Computed values

Formula  Case  Method  Remark  Result
α-cristobalite SiO<sub>2</sub>(101) with 4.9 single Si-OH groups per nm²  reaction O-Ni(iPr-amd)* + N2H4 → O-Ni(NHNH2)* + HiPr-amd (co-reactant's ligand exchange; following O-H* + Ni(iPr-amd)2 → O-Ni(iPr-amd)* + HiPr-amd; the grafted Ni is bonded to one O and one OH of the surface; iPr-amd = N,N'-diisopropylacetamidinato), in-plane supercell area 1.63 nm²  transition-state theory on HSE06-D3(BJ)//r²SCAN+rVV10  r2SCAN+rVV10 missed its lab check on barriers; a higher saddle may lie on the way; a spin crossing wasn't calculated; the products lie above the transition state; the reference surface isn't in its lowest form; the reference surface relaxed to a lower form; the surface rearranged as it relaxed  log10(rate/s⁻¹) per free site from the gas at 1 Torr, 100 °C 1.6; log10(rate/s⁻¹) per free site from the gas at 1 Torr, 200 °C 1.4; log10(rate/s⁻¹) per free site from the gas at 1 Torr, 300 °C 1.4; log10(rate/s⁻¹) per free site from the gas at 1 Torr, 400 °C 1.3; log₁₀ of the first-order rate constant for reaction from the adsorbed state, in s⁻¹, at 100 °C 1.8; log₁₀ of the first-order rate constant for reaction from the adsorbed state, in s⁻¹, at 200 °C 4.1
hydroxylated α-Al2O3(0001), with 15.3 bridging OH per nm²  reaction O-Si(SiCl3)Cl2* + H2O → O-Si(SiCl3)Cl(OH)* + HCl (co-reactant's ligand exchange; following O-H* + Si2Cl6 → O-Si(SiCl3)Cl2* + HCl; the grafted Si is bonded to one O and two OH of the surface; SiCl3 = trichlorosilyl), 1.37 nm² cell  transition-state theory on r²SCAN+rVV10  this method missed its lab check on barriers; the products lie above the transition state; the saddle may be that of another motion  log10(r/s⁻¹) per free site from the gas at 1 Torr and 300 °C 4.9; log10(r/s⁻¹) per free site from the gas at 1 Torr and 400 °C 4.6; log10 of the first-order rate constant in s⁻¹ for barrier crossing from the adsorbed state at 100 °C 6.1; log10 of the first-order rate constant in s⁻¹ for barrier crossing from the adsorbed state at 200 °C 7.4; log10 of the first-order rate constant in s⁻¹ for barrier crossing from the adsorbed state at 300 °C 8.2; log10 of the first-order rate constant in s⁻¹ for barrier crossing from the adsorbed state at 400 °C 8.9
Ge(110) with a monolayer of H (one on each outermost Ge atom)  etch step (*Ge)(*GeH)2Ge(OH) + HF(g) → (*GeH)2GeF(OH) + *GeH (HF breaking the Ge-Ge back bond), A<sub>cell</sub> = 1.36 nm²  transition-state theory on r²SCAN+rVV10  this method missed its lab check on barriers  log10(r/s⁻¹) for barrier crossing per vacant site from the gas at 1 Torr and 25 °C -18.9; log10(r/s⁻¹) for barrier crossing per vacant site from the gas at 1 Torr and 250 °C -9.4; log10(r/s⁻¹) for barrier crossing per vacant site from the gas at 1 Torr and 600 °C -4.3; base-10 logarithm of the first-order rate constant in s⁻¹ for reaction of the adsorbed reactant at 25 °C -18.1; base-10 logarithm of the first-order rate constant in s⁻¹ for reaction of the adsorbed reactant at 250 °C -4.9; base-10 logarithm of the first-order rate constant in s⁻¹ for reaction of the adsorbed reactant at 600 °C 2.1
clean (10-10) face of GaN  reaction GeH4(g) → GeH3* + H* (dissociative adsorption; GeH3 goes to the N atom and H to the Ga atom) at two top atoms that face each other across a trough (bare Ga and bare N), in-plane supercell area 1.32 nm²  transition-state theory on HSE06-D3(BJ)//r²SCAN+rVV10  r2SCAN+rVV10 missed its lab check on barriers  log10(rate/s⁻¹) per free site from the gas at 1 Torr, 700 °C 3.8; log10(rate/s⁻¹) per free site from the gas at 1 Torr, 900 °C 3.7; log10(rate/s⁻¹) per free site from the gas at 1 Torr, 1100 °C 3.6; log₁₀ of the first-order rate constant for reaction from the adsorbed state, in s⁻¹, at 700 °C 10.5; log₁₀ of the first-order rate constant for reaction from the adsorbed state, in s⁻¹, at 900 °C 10.7; log₁₀ of the first-order rate constant for reaction from the adsorbed state, in s⁻¹, at 1100 °C 10.9
Si(110) with a monolayer of H (one on each outermost Si atom)  etch step H2O2(g) → H2O (near the surface, with no covalent bond to it) + O (on the site's own Si and its neighbour Si), with the surface's Si-Si (the named bond) parted (the first reaction of H2O2 near the Si-Si chain bond of (*Si)(*SiH)2SiH), A<sub>cell</sub> = 1.25 nm²  transition-state theory on rev-vdW-DF2//r²SCAN+rVV10  r2SCAN+rVV10 missed its lab check on barriers; another bond may react more easily  log10(r/s⁻¹) for barrier crossing per vacant site from the gas at 1 Torr and 25 °C -4.2; log10(r/s⁻¹) for barrier crossing per vacant site from the gas at 1 Torr and 250 °C -1.0; log10(r/s⁻¹) for barrier crossing per vacant site from the gas at 1 Torr and 600 °C 1.0; base-10 logarithm of the first-order rate constant in s⁻¹ for reaction of the adsorbed reactant at 25 °C 2.4; base-10 logarithm of the first-order rate constant in s⁻¹ for reaction of the adsorbed reactant at 250 °C 6.5
β-Si<sub>3</sub>N<sub>4</sub>(0001) with NH<sub>2</sub> at 6.0 × 10¹⁴ cm⁻² and NH at 6.0 × 10¹⁴ cm⁻²  reaction Ga-N-H* + AlMe3 → Ga-N-AlMe2* + CH4 (next cycle's ligand exchange; following N-H* + GaMe3 → N-GaMe2* + CH4 and then N-GaMe2* + NH3 → N-GaMe(NH2)* + CH4 and then N-GaMe(NH2)* + NH3 → N-Ga(NH2)2* + CH4; the grafted Ga is bonded to one N and one NH2 of the surface), A<sub>cell</sub> = 1.50 nm²  transition-state theory on HSE06-D3(BJ)//r²SCAN+rVV10  r2SCAN+rVV10 missed its lab check on barriers  log10(r/s⁻¹) per free site from the gas at 1 Torr and 400 °C 2.6; log10 of the first-order rate constant in s⁻¹ for barrier crossing from the adsorbed state at 100 °C -6.0; log10 of the first-order rate constant in s⁻¹ for barrier crossing from the adsorbed state at 200 °C -1.9; log10 of the first-order rate constant in s⁻¹ for barrier crossing from the adsorbed state at 300 °C 0.9; log10 of the first-order rate constant in s⁻¹ for barrier crossing from the adsorbed state at 400 °C 2.8